Calculated properties

Within r2SCAN+U shifted to the HSE06 gap, V2CrO6 in No. 2 is found to have a zero-frequency electronic refractive index of 2.21, a high-frequency dielectric constant of 4.86, a n at 589 nm of 2.34, a Δn (long-wavelength limit) of 0.175, an optical birefringence at 589 nm of 0.246 and an optical absorption edge at 1 μm⁻¹ (direct transitions only) of 2.52 eV.
Within r2SCAN shifted to the HSE06 gap, GdMgB5O10 in P21/c is found to have a zero-frequency electronic refractive index of 1.66, a high-frequency dielectric constant of 2.75, a n at 589 nm of 1.67, a Δn (long-wavelength limit) of 0.024, an optical birefringence at 589 nm of 0.024 and a constringence of 110.
Within r2SCAN shifted to the HSE06 gap+SOC, CsRbAgBi in P21/m is found to have a zero-frequency electronic refractive index of 2.79, a high-frequency dielectric constant of 7.80, a n at 589 nm of 3.90, a Δn (long-wavelength limit) of 0.462, an optical birefringence at 589 nm of 1.468 and an optical absorption edge at 1 μm⁻¹ (direct transitions only) of 1.47 eV.
Within r2SCAN shifted to the HSE06 gap, TiEuO3Cl in No. 12 is found to have a zero-frequency electronic refractive index of 2.01, a high-frequency dielectric constant of 4.06, a n at 589 nm of 2.08, a Δn (long-wavelength limit) of 0.076, an optical birefringence at 589 nm of 0.114 and a constringence of 16.
Cm4Po3S4 in No. 12 was studied in r2SCAN+rVV10 shifted to the HSE06 gap, where its zero-frequency electronic refractive index equals 3.08, its high-frequency dielectric constant equals 9.49, its Δn (long-wavelength limit) equals 0.680, its optical birefringence at 589 nm equals 0.600, its optical absorption edge at 1 μm⁻¹ (direct transitions only) equals 1.70 eV and its calculated absorption onset relative to the band gap equals 0.00 eV.
Rb2CoS2 in Ibam was studied in r2SCAN+rVV10 shifted to the HSE06 gap, where its zero-frequency electronic refractive index equals 1.91, its high-frequency dielectric constant equals 3.63, its n at 589 nm equals 1.96, its Δn (long-wavelength limit) equals 0.143, its optical birefringence at 589 nm equals 0.177 and its constringence equals 20.
AgIn(HPO4)2 in P21/c was studied in r2SCAN shifted to the HSE06 gap, where its zero-frequency electronic refractive index equals 1.66, its high-frequency dielectric constant equals 2.77, its n at 589 nm equals 1.68, its Δn (long-wavelength limit) equals 0.015, its optical birefringence at 589 nm equals 0.015 and its constringence equals 66.
Within r2SCAN shifted to the HSE06 gap, fergusonite yttrium niobate in No. 15 is found to have a zero-frequency electronic refractive index of 2.09, a high-frequency dielectric constant of 4.38, a n at 589 nm of 2.14, a Δn (long-wavelength limit) of 0.108, an optical birefringence at 589 nm of 0.118 and a constringence of 36.
NaErCl4 in P2/c was studied in r2SCAN+rVV10 shifted to the HSE06 gap, where its zero-frequency electronic refractive index equals 1.70, its high-frequency dielectric constant equals 2.90, its n at 589 nm equals 1.73, its Δn (long-wavelength limit) equals 0.026, its optical birefringence at 589 nm equals 0.029 and its constringence equals 43.
OsPbBaO6 in No. 149 was studied in r2SCAN shifted to the HSE06 gap, where its zero-frequency electronic refractive index equals 3.48, its high-frequency dielectric constant equals 12.1, its Δn (long-wavelength limit) equals 1.655, its optical birefringence at 589 nm equals 2.392, its optical absorption edge at 1 μm⁻¹ (direct transitions only) equals 1.36 eV and its calculated absorption onset relative to the band gap equals 0.18 eV.
Within r2SCAN+rVV10 shifted to the HSE06 gap, PtTl2BrCl5 in No. 107 is found to have a zero-frequency electronic refractive index of 2.20, a high-frequency dielectric constant of 4.84, a n at 589 nm of 2.31, a Δn (long-wavelength limit) of 0.038, an optical birefringence at 589 nm of 0.058 and an optical absorption edge at 1 μm⁻¹ (direct transitions only) of 3.20 eV.
Within r2SCAN shifted to the HSE06 gap, In3Rb2 in No. 139 is found to have a zero-frequency electronic refractive index of 4.31, a high-frequency dielectric constant of 18.6, a n at 589 nm of 3.71, a Δn (long-wavelength limit) of 0.650, an optical birefringence at 589 nm of 0.021 and an optical absorption edge at 1 μm⁻¹ (direct transitions only) of 0.69 eV.
Within r2SCAN+rVV10 shifted to the HSE06 gap, KSrPmBr6 in P-31c is found to have a zero-frequency electronic refractive index of 1.73, a high-frequency dielectric constant of 3.00, a n at 589 nm of 1.76, a Δn (long-wavelength limit) of 0.016, an optical birefringence at 589 nm of 0.017 and a constringence of 31.
UMg2Ag3Se6 in No. 12 was studied in r2SCAN shifted to the HSE06 gap, where its zero-frequency electronic refractive index equals 3.03, its high-frequency dielectric constant equals 9.15, its n at 589 nm equals 3.53, its Δn (long-wavelength limit) equals 0.064, its optical birefringence at 589 nm equals 0.302 and its optical absorption edge at 1 μm⁻¹ (direct transitions only) equals 1.61 eV.
Fr3Sb in No. 225 was studied in r2SCAN+rVV10 shifted to the HSE06 gap, where its zero-frequency electronic refractive index equals 2.89, its high-frequency dielectric constant equals 8.36, its n at 589 nm equals 3.52, its optical absorption edge at 1 μm⁻¹ (direct transitions only) equals 1.15 eV, its calculated absorption onset relative to the band gap equals 0.50 eV and its optical absorption edge at 10 μm⁻¹ (direct transitions only) equals 1.65 eV.
Within r2SCAN+rVV10 shifted to the HSE06 gap, NaPb2YBr8 in P2/m is found to have a zero-frequency electronic refractive index of 2.01, a high-frequency dielectric constant of 4.06, a n at 589 nm of 2.09, a Δn (long-wavelength limit) of 0.020, an optical birefringence at 589 nm of 0.020 and a constringence of 18.
Within r2SCAN+U shifted to the HSE06 gap, NiNb2O6 (nickel niobate) in No. 12 is found to have a zero-frequency electronic refractive index of 2.35, a high-frequency dielectric constant of 5.54, a n at 589 nm of 2.46, a Δn (long-wavelength limit) of 0.284, an optical birefringence at 589 nm of 0.332 and a constringence of 16.
Ba3PN in No. 26 was studied in r2SCAN+rVV10 shifted to the HSE06 gap, where its zero-frequency electronic refractive index equals 2.68, its high-frequency dielectric constant equals 7.18, its n at 589 nm equals 3.15, its Δn (long-wavelength limit) equals 0.033, its optical birefringence at 589 nm equals 0.078 and its optical absorption edge at 1 μm⁻¹ (direct transitions only) equals 1.81 eV.
Ta6Mg3O11 in No. 164 was studied in r2SCAN shifted to the HSE06 gap, where its zero-frequency electronic refractive index equals 2.66, its high-frequency dielectric constant equals 7.07, its n at 589 nm equals 2.75, its Δn (long-wavelength limit) equals 0.152, its optical birefringence at 589 nm equals 0.024 and its optical absorption edge at 1 μm⁻¹ (direct transitions only) equals 1.72 eV.
Within r2SCAN shifted to the HSE06 gap, Cs2TlTaO4 in Imm2 is found to have a zero-frequency electronic refractive index of 1.83, a high-frequency dielectric constant of 3.36, a n at 589 nm of 1.87, a Δn (long-wavelength limit) of 0.012, an optical birefringence at 589 nm of 0.016 and a constringence of 29.
KCs2AsBr6 in No. 225 was studied in r2SCAN+rVV10 shifted to the HSE06 gap, where its zero-frequency electronic refractive index equals 1.95, its high-frequency dielectric constant equals 3.80, its n at 589 nm equals 2.04, its constringence equals 13, its optical absorption edge at 1 μm⁻¹ (direct transitions only) equals 3.68 eV and its calculated absorption onset relative to the band gap equals 0.00 eV.
LiPuBr3 in P21/m was studied in r2SCAN+rVV10 shifted to the HSE06 gap, where its zero-frequency electronic refractive index equals 2.51, its high-frequency dielectric constant equals 6.30, its Δn (long-wavelength limit) equals 1.170, its optical birefringence at 589 nm equals 1.185, its optical absorption edge at 1 μm⁻¹ (direct transitions only) equals 1.17 eV and its calculated absorption onset relative to the band gap equals 0.01 eV.
Within r2SCAN shifted to the HSE06 gap, Zr7Ca2O16 in No. 148 is found to have a zero-frequency electronic refractive index of 2.04, a high-frequency dielectric constant of 4.17, a n at 589 nm of 2.08, a Δn (long-wavelength limit) of 0.037, an optical birefringence at 589 nm of 0.041 and a constringence of 41.
CO2 in Pa-3 was studied in r2SCAN+rVV10 shifted to the HSE06 gap, where its zero-frequency electronic refractive index equals 1.51, its high-frequency dielectric constant equals 2.29, its n at 589 nm equals 1.53, its constringence equals 67, its optical absorption edge at 1 μm⁻¹ (direct transitions only) equals 9.39 eV and its calculated absorption onset relative to the band gap equals 0.66 eV. In experiments on CO2 (Pa-3), the refractive index is 1.41 (solid, at 589 nm).
Mg2TcO4 in Imm2 was studied in r2SCAN shifted to the HSE06 gap, where its zero-frequency electronic refractive index equals 2.10, its high-frequency dielectric constant equals 4.42, its n at 589 nm equals 2.18, its Δn (long-wavelength limit) equals 0.351, its optical birefringence at 589 nm equals 0.437 and its constringence equals 17.
Within r2SCAN+U shifted to the HSE06 gap, Hf2CrNaF11 in No. 2 is found to have a zero-frequency electronic refractive index of 1.46, a high-frequency dielectric constant of 2.14, a n at 589 nm of 1.47, a Δn (long-wavelength limit) of 0.024, an optical birefringence at 589 nm of 0.026 and a constringence of 81.
V2CrO7 in No. 205 was studied in r2SCAN+U shifted to the HSE06 gap, where its zero-frequency electronic refractive index equals 2.42, its high-frequency dielectric constant equals 5.85, its n at 589 nm equals 3.37, its optical absorption edge at 1 μm⁻¹ (direct transitions only) equals 2.01 eV, its calculated absorption onset relative to the band gap equals 0.07 eV and its optical absorption edge at 10 μm⁻¹ (direct transitions only) equals 2.01 eV.
Within r2SCAN+rVV10 shifted to the HSE06 gap, SrLaAgS3 in Pnma is found to have a zero-frequency electronic refractive index of 2.42, a high-frequency dielectric constant of 5.83, a n at 589 nm of 2.56, a Δn (long-wavelength limit) of 0.053, an optical birefringence at 589 nm of 0.053 and an optical absorption edge at 1 μm⁻¹ (direct transitions only) of 3.11 eV.
Within r2SCAN shifted to the HSE06 gap, SrHg2O2Cl2 in P21/c is found to have a zero-frequency electronic refractive index of 2.00, a high-frequency dielectric constant of 4.00, a n at 589 nm of 2.06, a Δn (long-wavelength limit) of 0.040, an optical birefringence at 589 nm of 0.049 and a constringence of 23.
C4H5N3O2 in No. 14 was studied in r2SCAN+rVV10 shifted to the HSE06 gap, where its zero-frequency electronic refractive index equals 1.66, its high-frequency dielectric constant equals 2.76, its n at 589 nm equals 1.69, its Δn (long-wavelength limit) equals 0.348, its optical birefringence at 589 nm equals 0.376 and its constringence equals 35.
Within r2SCAN shifted to the HSE06 gap, SnBa2O2Se2 in No. 139 is found to have a zero-frequency electronic refractive index of 2.40, a high-frequency dielectric constant of 5.77, a n at 589 nm of 2.47, a Δn (long-wavelength limit) of 0.292, an optical birefringence at 589 nm of 0.333 and an optical absorption edge at 1 μm⁻¹ (direct transitions only) of 1.48 eV.
Cs2LiBiCl6 in Fm-3m was studied in r2SCAN+rVV10 shifted to the HSE06 gap, where its zero-frequency electronic refractive index equals 1.87, its high-frequency dielectric constant equals 3.48, its n at 589 nm equals 1.91, its constringence equals 25, its optical absorption edge at 1 μm⁻¹ (direct transitions only) equals 4.92 eV and its calculated absorption onset relative to the band gap equals 0.39 eV.